DFT results

Ca₃Ag₂Sn (space group P4/mmm) by r2SCAN meta-GGA => crystallographic density D_x 4.844 g/cm^3, average nearest-neighbor distance ⟨d_NN⟩ 3.216 angstrom, unit cell dimension a 3.701 angstrom, c 11.38 angstrom, mean Sn-site bond distance (CN = 8) 3.297 angstrom
IrSnTe₄ (space group P2/m), P2/m ordered phase, 67% dissimilar pairs by r2SCAN meta-GGA => crystallographic density D_x 8.089 g/cm^3, average nearest-neighbor distance ⟨d_NN⟩ 2.719 angstrom
Co₂Ni₃Pt₅Cu₆ (space group P1), P1 ordered phase, 41% dissimilar pairs by r2SCAN meta-GGA => crystallographic density D_x 13.55 g/cm^3, average nearest-neighbor distance ⟨d_NN⟩ 2.507 angstrom, unit cell dimension a 4.567 angstrom, b-axis lattice constant 5.331 angstrom, c 9.135 angstrom
Ba3LaZn4 (space group P4/mmm) by r2SCAN meta-GGA => crystallographic density D_x 5.311 g/cm^3, average nearest-neighbor distance ⟨d_NN⟩ 3.381 angstrom, unit cell dimension a 3.987 angstrom, c 15.98 angstrom, avg. 1NN shell distance (Zn site) 3.393 angstrom